compound  space group  method  largest on-site spin moment [μB]
FeRbTe$_2$  C2/c, monoclinic  PBE  2.931